{"formula": "ordered W₀.₂₅Mo₀.₇₅", "sg": "#225", "case": "5 GPa", "xc": "HSE06", "isotropic shear modulus μ (Hill approximation) [GPa]": 160.2, "aggregate Young's modulus Y (VRH) [GPa]": 411.8, "single-crystal elastic constant C11 [GPa]": 590.5, "single-crystal elastic constant C12 [GPa]": 185.0, "single-crystal elastic constant C44 [GPa]": 136.7, "Poisson's ratio (Voigt–Reuss–Hill average)": 0.286}
{"formula": "ordered Mg₀.₅Cd₀.₅S", "sg": "#115", "xc": "SevenNet-0 (machine-learned potential)", "isotropic shear modulus μ (Hill approximation) [GPa]": 18.40, "aggregate Young's modulus Y (VRH) [GPa]": 49.56, "single-crystal elastic constant C11 [GPa]": 84.27, "single-crystal elastic constant C12 [GPa]": 30.89, "single-crystal elastic constant C13 [GPa]": 46.95, "single-crystal elastic constant C33 [GPa]": 67.39}
{"formula": "Ag₂Ni₅Zr", "sg": "#139", "xc": "EAM (force field)", "isotropic shear modulus μ (Hill approximation) [GPa]": 37.55, "aggregate Young's modulus Y (VRH) [GPa]": 101.3, "single-crystal elastic constant C11 [GPa]": 134.9, "single-crystal elastic constant C12 [GPa]": 100.1, "single-crystal elastic constant C13 [GPa]": 98.03, "single-crystal elastic constant C33 [GPa]": 146.8}
{"formula": "ZrV2S", "sg": "Cmcm", "xc": "PET-OMat-S (machine-learned potential)", "isotropic shear modulus μ (Hill approximation) [GPa]": 82.98, "aggregate Young's modulus Y (VRH) [GPa]": 210.9, "Poisson's ratio (Voigt–Reuss–Hill average)": 0.271, "vL (polycrystal) [km/s]": 6.459, "aggregate shear-wave velocity VS [km/s]": 3.622, "Debye characteristic temperature from elastic data [K]": 489.1}